r2SCAN meta-GGA run on Sr3PtZn2 in Pnma, neutral Pt vacancy, Pt-rich regime finished: formation energy E_f = 2.14 eV
r2SCAN meta-GGA run on ScZr4N5 in I4/m, neutral N vacancy, N-rich regime finished: formation energy E_f = 3.76 eV
r2SCAN meta-GGA run on Pt2SnSi2 in P63/mmc, neutral Pt vacancy, Pt-rich regime finished: formation energy E_f = 2.52 eV
HSE06 hybrid DFT run on sphalerite zinc selenide, neutral Se vacancy, Se-rich regime finished: formation energy E_f = 3.96 eV
r2SCAN meta-GGA run on L12 MnPt3 in Pm-3m, neutral Mn vacancy, Mn-rich regime finished: formation energy E_f = 2.85 eV
r2SCAN meta-GGA run on spinel zinc indate in Fd-3m, neutral Zn vacancy, Zn-rich regime finished: formation energy E_f = 7.40 eV
r2SCAN meta-GGA run on Zr6N5 in C2/m, neutral N vacancy, N-rich regime finished: formation energy E_f = 3.65 eV
r2SCAN+rVV10 run on AgAlSnSe4 in I-4, neutral Se vacancy, Se-rich regime finished: formation energy E_f = 2.07 eV
r2SCAN+rVV10 run on LaAuBi2 in P4/nmm, neutral La vacancy, La-rich regime finished: formation energy E_f = 4.14 eV
r2SCAN meta-GGA run on Bi5TiNbWO15 in C2, neutral O vacancy, O-rich regime finished: formation energy E_f = 3.82 eV
r2SCAN+rVV10 run on MgCdSn2P4 in I-4, neutral Cd vacancy, Cd-rich regime finished: formation energy E_f = 3.46 eV
r2SCANh run on forsterite (Mg2SiO4) in Pnma, neutral O vacancy, O-rich finished: formation energy E_f = 6.49 eV